1. Li4TiMoO6 (C2): r2SCAN+U conduction-band effective mass 2.70 m0
2. Hf2CrNi (P4/mmm): r²SCAN density of electronic states at εF 0.83 per eV per atom
3. Rb2BaHg2Se4 (C2/m): r2SCAN with spin–orbit coupling hole-band spin splitting 0.00 meV, α (VB spin splitting) 0.00 eV Å, conduction-band spin splitting 0.00 meV, k-linear conduction-band spin-splitting coefficient 0.00 eV Å
4. TlAg5F6 (C2/m): r²SCAN formation energy per atom -1.3 eV atom⁻¹
5. HfNbMn2 (P4/mmm): r²SCAN maximum integrated spin magnetization within an atomic sphere 3.49 Bohr magnetons, total energy of the lowest non-AM ordering minus that of the lowest AM ordering -321 meV per magnetic atom
6. MnSn2O6 (P4_2/mnm): r2SCAN+U bulk modulus B0 216 GPa
7. MgSb2Te4 (C2/m): r2SCAN+rVV10 main component Vzz of the EFG tensor at Mg 0.88 ×10²¹ V/m², ηQ(Mg) 0.14, abs(CQ) for Mg 4.23 MHz, highest nuclear quadrupole resonance frequency of magnesium 1.26 MHz, main component Vzz of the EFG tensor at Sb 3.07 ×10²¹ V/m², ηQ(Sb) 0.60
8. In2(TeO3)3 (Pnma): r²SCAN electron DOS effective mass 6.0 m0, conduction band effective density of states Nc at 300 K 3.7e+20 cm^-3, spacing of the two lowest CBs 0.00 eV, hole effective mass mh* 3.4 m0, hole DOS effective mass 6.0 m0, valence-band effective DOS at 300 K 3.7e+20 cm^-3